First-principles data

1. MnPt2Sn4 (R-3m), (10-11) surface, 11.1 Å film: r2SCAN meta-GGA magnetization M 0.59 Bohr magnetons per atom
2. Ag₂CdSiSe₃Te (Cm), mercury on the cadmium site, 1 of 4 replaced: DFT-LDA (remark: doubtful: it includes the strain energy of another functional's geometry) substitution energy 0.57 eV
3. ordered InP₀.₅As₀.₅ (Pmm2), neutral indium vacancy (site 2 of 5), 32-atom host supercell: AM05 (remark: doubtful: the moment doesn't fit the electron count, so bands are partly filled on this k-mesh) net spin magnetization integrated over the cell 1.161 μ_B, maximum site-projected spin moment 0.267 μ_B
4. LaTiPt₂Zn (I4̄m2), (100) surface, 6.0 Å slab: r2SCAN meta-GGA specific surface energy 1.41 J m-2
5. AgSn₄ (Ccce): GGA-PBEsol mean density of states in a window of roughly ±0.4 eV centred on E_F 0.447 states/eV per atom
6. Ag₂BiSbO₂S₂ (Imma): r²SCAN+D3(BJ) average electron effective mass 0.30 m_0
7. Ca₂Ir₂In (P4/mbm), (100) surface, 13.7 Å slab: r2SCAN meta-GGA mean density of states in a window of roughly ±0.2 eV centred on E_F 0.443 states/eV per atom
8. AgNiTe₂ (R3̄m), neutral oxygen interstitial, 28-atom host supercell: r²SCAN+rVV10 mean density of states in a window of roughly ±0.4 eV centred on E_F 0.511 states/eV per atom